Computed values

According to transition-state theory on rev-vdW-DF2//r²SCAN+rVV10, MoCl5 adsorbed on a full inhibitor layer of phenylphosphonic acid (bound by PhPO3H2 + OH* → PC6H6O3* + H2O; 3.4 per nm²), less one molecule per cell, on a-SiO₂ with a surface OH coverage of 4.1 per nm² (surface cell area 1.45 nm²) (remark: not checked against measurements; one patch of a glass that a learned potential made; the slab has a lower form; with estimated vibrations) has an Arrhenius activation energy Ea,des for desorption of the intact molecule, T = 400 °C of 1.53 eV, a base-10 logarithm of the rate constant for desorption of the intact molecule in s⁻¹ at 250 °C of 2.8, a base-10 logarithm of the rate constant for desorption of the intact molecule in s⁻¹ at 400 °C of 6.1 and a base-10 logarithm of the rate constant for desorption of the intact molecule in s⁻¹ at 550 °C of 8.2.